First-principles data

Cd1 Ga1 I1 O6 (P3̄1c) | DFT-r2SCAN | E(VB) − E(VB−1): 0.00 eV
Cu2 Ga1 Ni1 S4 (I4̄2m) | DFT-r2SCAN | electron occupation of the 4p subshell per gallium atom: 1.7 | electron occupation of the 3p subshell per sulfur atom: 4.8 | occupied S 3p band centre relative to EF: -3.91 eV
F5 Li1 Sn1 (C2/c) | DFT-HSE06 | computed VBM–CBM gap: 7.26 eV
As3 La1 Y2 (Immm) | r2SCAN+rVV10 | interband contribution to ε2 at 0.5 eV: 1.5 | interband contribution to ε2 at 0.75 eV: 6.4 | interband contribution to ε2 at 1 eV: 8.9 | interband contribution to ε2 at 1.25 eV: 9.6 | interband contribution to ε2 at 1.5 eV: 11 | interband contribution to ε2 at 2 eV: 9.4